Computed values

r2SCAN+rVV10 run on CsGaTe2 in C2/c, no. 15 finished: dn_avg/dP = 113.40 10⁻³ per GPa, max. stress optical coefficient (SOC) = 80.2 per TPa, maximum acousto-optic figure of merit M_2 for longitudinal waves = 552.49 10⁻¹⁵ s³/kg, largest Brillouin scattering figure of merit n⁷p²/ρv = 3006.4 10⁻⁹ m² s/kg
r2SCAN+rVV10 run on TiGeCl6 in R3, no. 146 finished: dn_avg/dP = 161.42 10⁻³ per GPa, max. stress optical coefficient (SOC) = 169.87 per TPa, maximum acousto-optic figure of merit M_2 for longitudinal waves = 997.63 10⁻¹⁵ s³/kg, largest Brillouin scattering figure of merit n⁷p²/ρv = 10746 10⁻⁹ m² s/kg
r2SCAN+rVV10 run on RaPtH3 in C2/c, no. 15 finished: dn_avg/dP = 32.67 10⁻³ per GPa, maximum acousto-optic figure of merit M_2 for longitudinal waves = 110.27 10⁻¹⁵ s³/kg, largest Brillouin scattering figure of merit n⁷p²/ρv = 1385.5 10⁻⁹ m² s/kg
r2SCAN+rVV10 run on AlAs (aluminum arsenide) in Pbam, no. 55 finished: dn_avg/dP = -5.29 10⁻³ per GPa, max. stress optical coefficient (SOC) = 15.48 per TPa, maximum acousto-optic figure of merit M_2 for longitudinal waves = 9.40 10⁻¹⁵ s³/kg, largest Brillouin scattering figure of merit n⁷p²/ρv = 11.8 10⁻⁹ m² s/kg
r²SCAN run on Sb4Si3O12 in C2 finished: dn_avg/dP = 40.95 10⁻³ per GPa, max. stress optical coefficient (SOC) = 35.61 per TPa, maximum acousto-optic figure of merit M_2 for longitudinal waves = 57.46 10⁻¹⁵ s³/kg, largest Brillouin scattering figure of merit n⁷p²/ρv = 933.1 10⁻⁹ m² s/kg
r2SCAN+rVV10 run on Tl2Zn3S4 in Ibam, no. 72 finished: dn_avg/dP = 25.10 10⁻³ per GPa, max. stress optical coefficient (SOC) = 85.4 per TPa, maximum acousto-optic figure of merit M_2 for longitudinal waves = 45.33 10⁻¹⁵ s³/kg, largest Brillouin scattering figure of merit n⁷p²/ρv = 1041.5 10⁻⁹ m² s/kg
r2SCAN+rVV10 run on CsMgP7 in P2_12_12_1, no. 19 finished: dn_avg/dP = 60.94 10⁻³ per GPa, max. stress optical coefficient (SOC) = 27.62 per TPa, maximum acousto-optic figure of merit M_2 for longitudinal waves = 74.74 10⁻¹⁵ s³/kg, largest Brillouin scattering figure of merit n⁷p²/ρv = 2367 10⁻⁹ m² s/kg
r²SCAN run on Zn3MoO6 in R3, no. 146 finished: dn_avg/dP = 19.55 10⁻³ per GPa, max. stress optical coefficient (SOC) = 59.84 per TPa, maximum acousto-optic figure of merit M_2 for longitudinal waves = 47.95 10⁻¹⁵ s³/kg, largest Brillouin scattering figure of merit n⁷p²/ρv = 1840.3 10⁻⁹ m² s/kg